Task: estimate the DFT-PBEsol result for Mg$_2$ZrTiO$_6$ (R3, no. 146) (remark: doubtful).
Answer: hole eff. mass (directional harmonic avg.) 2.840 m_e

Q: What does rVV10 give for a sheet of Hf2SnS6 (P-31m) (1 layer)?
A: The hole eff. mass (directional harmonic avg.) is 0.298 m_e.

Task: estimate the DFT-r2SCAN result for PbGe$_2$Br$_6$ (C2/m, no. 12) (remark: doubtful).
Answer: hole eff. mass (directional harmonic avg.) 1.088 m_e

Task: estimate the DFT-HSE06 result for KCuSi$_2$ (P4/mmm, no. 123).
Answer: hole eff. mass (directional harmonic avg.) 0.613 m_e

Task: estimate the DFT-HSE06 result for YGaF6 (Fm-3m) (remark: doubtful).
Answer: hole eff. mass (directional harmonic avg.) 3.805 m_e

Task: estimate the DFT-PBEsol result for LiSrP (Pnma).
Answer: hole eff. mass (directional harmonic avg.) 0.363 m_e, G$_{VRH}$ 31.84 GPa, Hill Young's modulus E$_H$ 77.55 GPa, maximum zone-centre vibrational frequency of the computational cell 379.2 cm⁻¹, Poisson's ratio (Voigt–Reuss–Hill average) 0.218 and aggregate compressional wave velocity V$_P$ 5.167 km s⁻¹

Task: estimate the mTASK result for Li$_4$Sr$_4$AsP$_3$ (Pm, no. 6).
Answer: hole eff. mass (directional harmonic avg.) 0.525 m_e

Q: What does LDA+SOC give for a sheet of SiSe2 (P-4m2) (1 layer)?
A: The hole eff. mass (directional harmonic avg.) is 0.510 m_e.

Task: estimate the revTPSS result for Cr$_2$Se$_2$ClI (Pmm2, no. 25) (remark: doubtful: the gap is so narrow that the bands may be inverted).
Answer: hole eff. mass (directional harmonic avg.) 0.363 m_e

Q: What does r²SCAN+D3(BJ) give for Ca$_6$SO$_2$Cl$_6$ (P$\bar{3}$1m, no. 162)?
A: The hole eff. mass (directional harmonic avg.) is 1.373 m_e and the formation energy referenced to the P$\bar{3}$m1 phases of Ca$_2$SCl$_2$ and Ca$_2$OCl$_2$ is 36.80 meV atom⁻¹.

Q: What does DFT-PBEsol give for Bi$_4$Al$_3$GaO$_{12}$ (P2, no. 3)?
A: The hole eff. mass (directional harmonic avg.) is 1.222 m_e and the formation energy referenced to the Pcca phases of BiGaO$_3$ and BiAlO$_3$ is 1.601 meV atom⁻¹.

Q: What does PBEsol+D3(BJ) give for AsPN$_2$F$_4$ (Cm, no. 8) (remark: doubtful)?
A: The hole eff. mass (directional harmonic avg.) is 3.016 m_e.